V2GeC MAX phase
functional: SCAN
bulk modulus: 202 GPa
measured: bulk modulus 165 GPa (MAX phase)

zinc-blende GaP (F-43m, No. 216)
functional: revPBE
bulk modulus: 73 GPa
measured: bulk modulus 88.7 GPa (zincblende)

Bi4Ge3O12 (I-43d)
functional: vdW-DF3-opt2
bulk modulus: 58 GPa

2H-SnS2 (P-3m1)
functional: OFR2, Reuss's bound, as under hydrostatic pressure
bulk modulus: 16 GPa
measured: bulk modulus 27.9 GPa

wurtzite CdSe (P63mc, No. 186)
functional: revPBE+D3
bulk modulus: 50 GPa
measured: bulk modulus 53 GPa

antifluorite Na2S (Fm-3m, No. 225)
functional: PET-MAD, Reuss's bound at 300 K, on a structure that the potential relaxed and DFT didn't
bulk modulus: 27 GPa
measured: bulk modulus 49.4 GPa (antifluorite)

β-AgI
functional: HSEsol
bulk modulus: 31 GPa
measured: bulk modulus 24 GPa (B4, 295 K)

cubic Mg2Si (Fm-3m, No. 225)
functional: revPBE+D3
bulk modulus: 61 GPa
measured: bulk modulus 57 GPa

cubic NaClO3
functional: PBE0
bulk modulus: 25 GPa
measured: bulk modulus 25.9 GPa (single crystal, 298 K, from single-crystal elastic constants)

spinel V2FeO4
functional: DFT-r2SCAN
bulk modulus: 201 GPa

hexagonal CuH (P63mc, No. 186)
functional: HSE06+D3
bulk modulus: 123 GPa
measured: bulk modulus 72.5 GPa (298 K, DAC XRD compression)

monoclinic Cu2GeS3
functional: RPBE
bulk modulus: 62 GPa